formula & symmetry & system & theory & remark & result & measured \\
\hline
Mo$_2$GaO$_6$ & Pc, No. 7 & - & r2SCAN+U & - & modulus of rigidity 106 GPa; tensile modulus 277 GPa & - \\
Pd5Al3 & Pbam & (100) surface & r2SCAN & - & E$_{surf}$ 1.7 J/m² & - \\
FeSc$_2$C$_2$ & I4/mmm, No. 139 & - & r2SCAN & - & incompressibility 140 GPa & - \\
Ti$_2$MnZnO$_6$(2$\bar{1}$$\bar{1}$6) surface & R3, No. 146 & - & r2SCAN+U & may be polar & E$_{surf}$ 1.4 J/m² & - \\
Sr4Zr3O10 & Pbca & - & HSE06 & - & calculated VBM–CBM gap 5.3 eV & - \\
V$_5$TaSi$_2$ & P$\bar{4}$m2, No. 115 & - & r2SCAN & - & theoretical density 7.57 g/cm³; energy relative to competing phases 82 meV atom⁻¹; cohesive energy E$_c$ 5.52 eV per atom; density of states at the Fermi level 1.10 per eV per atom & - \\
GaAu$_2$Rb(101) surface & Pmna, No. 53 & - & r2SCAN & - & E$_{vac}$ − E$_F$ 2.4 eV & - \\
Zr$_2$HfC$_2$ & P$\bar{3}$m1, No. 164 & - & r2SCAN & - & spin polarization P of the electric current (P < 0 for minority spin) 0.00 %; minimum plasma frequency over all directions 2.25 eV; ħω_p (largest principal component) 3.39 eV; ρλ 21.7 10⁻¹⁶ Ω m²; minimum ρλ over the transport axes 18.2 10⁻¹⁶ Ω m²; ρ$_{0λ}$ along the worst transport axis 35.0 10⁻¹⁶ Ω m² & - \\
Bi6TeO12 & P-1 & - & r2SCAN & - & net magnetization 0.0 Bohr magnetons per atom & - \\
MoK$_3$O$_4$ & P2$_1$/c, No. 14 & - & r2SCAN+U & the magnetic order is undecided & net magnetization 0.1 Bohr magnetons per atom & - \\
PH$_7$ClF$_3$ & P1, No. 1 & - & r2SCAN+rVV10 & - & modulus of rigidity 6 GPa; tensile modulus 15 GPa & - \\
La$_2$LuB$_3$O$_9$ & P2$_1$/c, No. 14 & temperature: 300 & r2SCAN & - & four-phonon scattering rate of heat-carrying phonons normalized to their total rate at room temperature (Boltzmann equation, r2SCAN functional) 7.6 %; phonon MFP at 50% of cumulative κ$_L$ at room temperature from the Boltzmann transport equation with r2SCAN 18.3 nm & - \\
Sn$_2$CdHgSr$_4$ & R$\bar{3}$m, No. 166 & - & r2SCAN & - & formation enthalpy -0.7 eV per atom & - \\
In$_3$SbO$_6$(0001) surface & R$\bar{3}$, No. 148 & - & r2SCAN & may be polar & E$_{surf}$ 0.6 J/m² & - \\
Ir$_2$TiHfLi$_2$GeSi & R3m, No. 160 & temperature: 900, bands: hse06, carriers: holes, doping: 19 & strained cells' stresses (r2SCAN) & - & longitudinal modulus used as AMSET input 286 GPa & - \\
ZnBeGe2N4 & I-4 & - & QSGW with the vertex & - & vertex-corrected QSGW band gap 4.50 eV; minimum direct band gap from QSGW with vertex corrections 4.50 eV & - \\
InCdHgCuTe$_4$ & I$\bar{4}$, No. 82 & - & HSE06 & - & calculated VBM–CBM gap 0.8 eV & - \\
Mo$_4$BiLu$_7$O$_{24}$ & P2, No. 3 & temperature: 300 & r2SCAN+U & - & largest principal value of the r2SCAN+U BTE lattice thermal conductivity tensor at room temperature 2.50 W m⁻¹ K⁻¹; r2SCAN+U BTE mean phonon thermal conductivity at room temperature neglecting phonon-isotope scattering 2.21 W m⁻¹ K⁻¹; four-phonon contribution to the total scattering rate of heat-carrying phonons at room temperature (BTE, r2SCAN+U) 11.3 %; MFP above which phonons contribute half of κ$_L$ at room temperature from the Boltzmann transport equation with r²SCAN+U 29.5 nm; lattice thermal conductivity along the a axis at room temperature from the Boltzmann transport equation with r2SCAN+U 2.04 W m⁻¹ K⁻¹; κ$_{lat}$,b (300 K, BTE, r²SCAN+U) 2.50 W m⁻¹ K⁻¹ & - \\
W$_2$Sr$_3$O$_9$ & C2/c, No. 15 & - & r2SCANh & - & V/N 13 Å³/atom & - \\
Al$_3$Ir$_8$Sc$_4$Si & Pm$\bar{3}$m, No. 221 & - & r2SCAN & - & V/N 15 Å³/atom & - \\
yttrium oxytelluride (Y$_2$O$_2$Te) & I4/mmm, No. 139 & - & r2SCAN & - & theoretical density 5.84 g/cm³; energy relative to competing phases -108 meV atom⁻¹; cohesive energy E$_c$ 6.49 eV per atom & - \\
Cu$_4$Si$_2$SeS$_5$ & Cm, No. 8 & - & r2SCAN & - & net magnetization 0.0 Bohr magnetons per atom & - \\
HgZn3Se4 & Pmn21 & - & r2SCAN+rVV10 & - & r2SCAN-BTE phonon thermal conductivity at room temperature, maximised over all directions 2.83 W m⁻¹ K⁻¹ & - \\
IrBaLi & P$\bar{6}$m2, No. 187 & - & r2SCAN & - & V/N 24 Å³/atom & - \\
SnGa$_2$In$_6$Ni$_9$ & P6/mmm, No. 191 & - & r2SCAN & - & incompressibility 123 GPa & - \\
SiC & Pbca & - & r2SCAN & - & calculated direct gap E$_g$^dir 2.77 eV & SiC (cubic, F-43m): smallest direct gap = 6.0 eV (300 K) \\
aluminum nitride (AlN) & R$\bar{3}$c, No. 167 & - & HSE06, on the structure from r2SCAN, of the electrons alone, at long wavelengths & - & birefringence at the HSE06 level 0.003; HSE06 refractive index 1.847 & AlN (P63mc): refractive index = 2.15 (infrared) \\
AlRe$_2$Ta & Fm$\bar{3}$m, No. 225 & - & r2SCAN & - & modulus of rigidity 109 GPa; tensile modulus 288 GPa & - \\
SnGeTe2 & R3m & - & r2SCAN+rVV10 & - & formation enthalpy -0.1 eV per atom & - \\
LaNbO4 & P2/c & - & r2SCAN & - & net magnetization 0.0 Bohr magnetons per atom & - \\
SnSb$_2$Te$_4$ & R3m, No. 160 & - & r2SCAN+rVV10 & - & phonon MFP at 50% of cumulative κ$_L$ at room temperature from the Boltzmann transport equation with r2SCAN 9.9 nm; four-phonon scattering rate of heat-carrying phonons normalized to their total rate at room temperature (Boltzmann equation, r2SCAN functional) 9.3 % & - \\
Ca7Bi3O2 & Cmmm & - & rev-vdW-DF2 & - & V/N 24 Å³/atom & - \\